Q: What does HSE06 give for a V$_{O}$ center in Y$_{4}$GeO$_{8}$ in Pnma, #62 (site 4c at 0.12 0.25 0.78) (remark: further charges may be stable)?
A: The E(2+/1+) - E$_{VBM}$ is 3.29 eV, the E$_{CBM}$ - E(2+/1+) is 1.72 eV, the E(1+/0) - E$_{VBM}$ is 4.07 eV and the E$_{CBM}$ - E(1+/0) is 0.93 eV.

Q: What does PBE0 give for C on N's site next to a vacancy of B in h-BN in P63/mmc (remark: C_N–v_B can rearrange into a lower defect)?
A: The E(1−/2−) - E$_{VBM}$ is 3.91 eV.

Task: estimate the DD-RSH-CAM result for a Li$_{Zn}$ center in Zn$_{2}$SnO$_{4}$ in Cmmm, #65 (remark: further charges may be stable).
Answer: E(0/1−) - E$_{VBM}$ 2.00 eV and E$_{CBM}$ - E(0/1−) 1.71 eV

Q: What does r2SCAN+rVV10 with HSE06 band edges give for a H$_{i}$ center in BaY$_{2}$Te$_{4}$ in Pnma, #62?
A: The E(1+/1−) - E$_{VBM}$ is 0.70 eV and the E$_{CBM}$ - E(1+/1−) is 0.71 eV.

Task: estimate the HSE06 result for a Mg$_{Sc}$ center in Sc$_{3}$In$_{3}$ZrSe$_{8}$ in R$\bar{3}$m, #166.
Answer: E(0/1−) - E$_{VBM}$ 0.00 eV and E$_{CBM}$ - E(0/1−) 0.29 eV

Task: estimate the DD-RSH-CAM result for a H$_{i}$ center in BaTa$_{2}$O$_{6}$ in P$\bar{3}$1m, #162.
Answer: E(1+/1−) - E$_{VBM}$ 5.44 eV and E$_{CBM}$ - E(1+/1−) 2.19 eV

Q: What does HSE06 give for a Mg$_{Na}$ center in NaTa$_{3}$O$_{8}$ in Ibam, #72?
A: The E(1+/0) - E$_{VBM}$ is 4.22 eV and the E$_{CBM}$ - E(1+/0) is 0.01 eV.

Q: What does r2SCAN+rVV10 with HSE06 band edges give for a V$_{In}$ center in InAsS$_{3}$ in Cmc2$_{1}$, #36 (remark: further charges may be stable)?
A: The E(2+/3−) - E$_{VBM}$ is 0.47 eV and the E$_{CBM}$ - E(2+/3−) is 1.03 eV.

Task: estimate the DD-RSH-CAM result for a V$_{O}$ center in Sr$_{2}$CaMoO$_{6}$ in P2$_{1}$/c, #14 (site 4e at 0.36 0.23 0.05) (remark: further charges may be stable).
Answer: E(2+/1+) - E$_{VBM}$ 3.76 eV and E$_{CBM}$ - E(2+/1+) 1.21 eV

Q: What does DD-RSH-CAM give for a Tm$_{Hg}$ center in AgCuHgGeS$_{4}$ in I$\bar{4}$, #82 (remark: 4f levels left out)?
A: The E(1+/0) - E$_{VBM}$ is 1.34 eV and the E$_{CBM}$ - E(1+/0) is 0.00 eV.

Q: What does r2SCAN with HSE06 band edges give for a Mg$_{Sb}$ center in valentinite (Sb$_{2}$O$_{3}$) (remark: further charges may be stable)?
A: The E(0/1−) - E$_{VBM}$ is 0.38 eV and the E$_{CBM}$ - E(0/1−) is 2.81 eV.

Q: What does HSE06 give for a Br$_{Se}$ center in Mg$_{2}$TeSe in Cm, #8 (site 2a at 0.93 0 0.29)?
A: The E(1+/0) - E$_{VBM}$ is 2.95 eV, the E$_{CBM}$ - E(1+/0) is 0.06 eV, the E(0/1−) - E$_{VBM}$ is 3.01 eV and the E$_{CBM}$ - E(0/1−) is 0.00 eV.

Task: estimate the r2SCAN with HSE06 band edges result for O vacancy in BaAg2O2 in I41/amd.
Answer: E(2+/1+) - E$_{VBM}$ 0.58 eV, E$_{CBM}$ - E(2+/1+) 2.48 eV, E(1+/0) - E$_{VBM}$ 1.16 eV, E$_{CBM}$ - E(1+/0) 1.90 eV, E(0/2−) - E$_{VBM}$ 2.97 eV and E$_{CBM}$ - E(0/2−) 0.09 eV

Task: estimate the HSE06 result for Zn vacancy in 8H-ZnS in P63mc (site 2b at 1/3 2/3 0.12).
Answer: E(2+/0) - E$_{VBM}$ 0.60 eV, E$_{CBM}$ - E(2+/0) 2.79 eV, E(0/1−) - E$_{VBM}$ 1.00 eV, E$_{CBM}$ - E(0/1−) 2.38 eV, E(1−/2−) - E$_{VBM}$ 1.07 eV and E$_{CBM}$ - E(1−/2−) 2.32 eV

Q: What does r2SCAN with HSE06 band edges give for Sn vacancy in Ag2ZnSnS4 in I-42m (remark: further charges may be stable)?
A: The E(2+/1−) - E$_{VBM}$ is 0.61 eV, the E$_{CBM}$ - E(2+/1−) is 0.73 eV, the E(1−/2−) - E$_{VBM}$ is 1.09 eV and the E$_{CBM}$ - E(1−/2−) is 0.25 eV.

Task: estimate the PBE0 result for Mg on Zr's site in monoclinic ZrO2 in P21/c (remark: the host may rearrange around Mg_Zr(+1)).
Answer: E(1+/0) - E$_{VBM}$ 1.04 eV